* RbLiHPO3 [C2]: r²SCAN+rVV10 density 3.03 g/cm³, energy above competing phases -1 meV/atom, cohesive energy 4.53 eV/atom
* monoclinic Co3Ni5 [P2/m, No. 10]: r2SCAN density 9.23 g/cm³, energy above competing phases 17 meV/atom, cohesive energy 4.66 eV/atom, states at Fermi level 0.88 per eV per atom
* SnSb4Se4 [P-3m1]: r²SCAN+rVV10 density 6.03 g/cm³, energy above competing phases 28 meV/atom, cohesive energy 3.07 eV/atom, states at Fermi level 0.01 per eV per atom
* tetragonal CoRhTi2 [P4/mmm, No. 123]: r2SCAN density 7.61 g/cm³, energy above competing phases -5 meV/atom, cohesive energy 5.48 eV/atom, states at Fermi level 0.64 per eV per atom
* rhombohedral MgHfO3 (magnesium hafnate) [R-3, No. 148]: r2SCAN density 7.27 g/cm³, energy above competing phases 56 meV/atom, cohesive energy 6.73 eV/atom
* tetragonal GaYZr [I4/mmm, No. 139]: r2SCAN density 5.82 g/cm³, energy above competing phases 17 meV/atom, cohesive energy 4.74 eV/atom, states at Fermi level 0.81 per eV per atom
* Cr5(PO4)4 [P-1]: r²SCAN+U+rVV10 density 3.61 g/cm³, energy above competing phases 60 meV/atom
* tetragonal GePt2Rb2 [I4/mmm, No. 139]: optB86b-vdW density 7.69 g/cm³, energy above competing phases 146 meV/atom, states at Fermi level 0.40 per eV per atom
* tetragonal Pd5Pt4 [I4/mmm, No. 139]: r2SCAN density 15.91 g/cm³, energy above competing phases 52 meV/atom, cohesive energy 4.79 eV/atom, states at Fermi level 1.41 per eV per atom
* trigonal BrPrRh [P-3m1, No. 164]: r²SCAN+D4 density 6.34 g/cm³, energy above competing phases 9 meV/atom, states at Fermi level 0.11 per eV per atom
* SnGeO4 [Cmmm]: r2SCAN density 6.60 g/cm³, energy above competing phases 49 meV/atom, cohesive energy 4.84 eV/atom
* Cu3MgV4O14 [P1]: r²SCAN+U density 3.63 g/cm³, energy above competing phases 3 meV/atom
* orthorhombic HfSi2Ta3 [Fmm2, No. 42]: r2SCAN density 13.01 g/cm³, energy above competing phases 34 meV/atom, states at Fermi level 0.54 per eV per atom
* monoclinic La5Mo2O12 [C2, No. 5]: r²SCAN+U density 6.07 g/cm³, energy above competing phases -3 meV/atom
* orthorhombic Cu2HgSe2SiTe2 [Fmm2, No. 42]: r²SCAN+rVV10 density 6.41 g/cm³, energy above competing phases 37 meV/atom, cohesive energy 3.23 eV/atom
* Ca4Pd4Si3 [C2/c]: r2SCAN density 5.09 g/cm³, energy above competing phases -20 meV/atom, cohesive energy 4.37 eV/atom, states at Fermi level 0.35 per eV per atom
* hexagonal Cs3F9Fe2 [P6_3/mmc, No. 194]: r²SCAN+U density 4.40 g/cm³, energy above competing phases 0 meV/atom
* CaBi2Ta2O9 [Cmc21]: r2SCAN density 8.55 g/cm³, energy above competing phases -25 meV/atom, cohesive energy 6.04 eV/atom
* cubic Mg2OSc6 [Fm-3m, No. 225]: r2SCAN density 2.95 g/cm³, energy above competing phases 52 meV/atom, cohesive energy 4.07 eV/atom, states at Fermi level 0.81 per eV per atom
* AuCu3-type In3Y: PBEsol density 7.56 g/cm³, energy above competing phases -92 meV/atom, states at Fermi level 0.50 per eV per atom
* tetragonal CuHgTe2 [I-42d, No. 122]: r2SCAN density 7.30 g/cm³, energy above competing phases 30 meV/atom, cohesive energy 2.34 eV/atom, states at Fermi level 0.62 per eV per atom
* SrHf4N6 [C2/m]: r2SCAN density 9.70 g/cm³, energy above competing phases 31 meV/atom, cohesive energy 6.88 eV/atom
* AgHg2AlTe4 [I-42m]: r2SCAN density 6.59 g/cm³, energy above competing phases 2 meV/atom, cohesive energy 2.37 eV/atom
* tetragonal NdScSi [I4/mmm, No. 139]: PBEsol density 5.12 g/cm³, states at Fermi level 1.18 per eV per atom
* tetragonal Ba16CeHf7O32 [P4/mmm, No. 123]: PBE0 density 7.18 g/cm³, energy above competing phases 8 meV/atom
* ZrCuSn [Pnma]: r2SCAN density 8.12 g/cm³, energy above competing phases -28 meV/atom, cohesive energy 4.71 eV/atom, states at Fermi level 0.38 per eV per atom
* tetragonal KMn2N2 [I4/mmm, No. 139]: r2SCAN density 3.88 g/cm³, energy above competing phases 32 meV/atom, cohesive energy 3.81 eV/atom, states at Fermi level 0.82 per eV per atom
* L21 Co2GaNb: r2SCAN density 8.96 g/cm³, energy above competing phases -117 meV/atom, cohesive energy 5.03 eV/atom, states at Fermi level 0.20 per eV per atom
* tetragonal F6HgMg2 [P4_2/mnm, No. 136]: r²SCAN+rVV10 density 5.38 g/cm³, energy above competing phases 56 meV/atom, cohesive energy 4.15 eV/atom
* orthorhombic As3LaTh2 [Immm, No. 71]: r²SCAN+rVV10 density 8.30 g/cm³, energy above competing phases 3 meV/atom, cohesive energy 6.05 eV/atom, states at Fermi level 0.48 per eV per atom
* monoclinic Br24Cl12Cs12HgPb11 [C2/m, No. 12]: HSEsol density 4.95 g/cm³, energy above competing phases 12 meV/atom
* tetragonal ErFe2Si2 [I4/mmm, No. 139]: r2SCAN density 7.28 g/cm³, energy above competing phases -50 meV/atom, states at Fermi level 0.28 per eV per atom